DFT results

* AcOBr (actinium oxybromide) (P4/nmm, No. 129), (101) face, 11.1 Å thick: DFT-PBEsol electron affinity 1.11 eV
* AcZnAsO (P4/nmm, No. 129), (100) face, 8.3 Å thick: mTASK electron affinity 1.37 eV
* Ca2MnI6 (R-3, No. 148), two-dimensional structure, 1 monolayer: r2SCAN+rVV10 electron affinity 3.45 eV
* SnGeSeTe (R3m), (11-20) surface, 4.2 Å film: LAK electron affinity 3.77 eV
* NaYTl2Cl6 (R-3, No. 148), (11-20) face, 7.5 Å thick: SOGGA electron affinity 2.51 eV
* Pb6S5Te (P2/m, No. 10), (110) face, 7.3 Å thick: r2SCAN+rVV10 electron affinity 3.99 eV
* In2Ga2S5Se (C2, No. 5), (100) face, 13.9 Å thick: DFT (LDA) (remark: doubtful: the cells may differ in a second way, such as a distortion that only some of them made, so their differences needn't come from the stated change) electron affinity 5.39 eV
* Rb2CdF2Cl2, film with its surfaces parallel to the (100) planes, thickness ≈ 9 Å, indices referred to the ordered cell, Hg substituted for the outermost Cd: DFT-HSE06 electron affinity 2.08 eV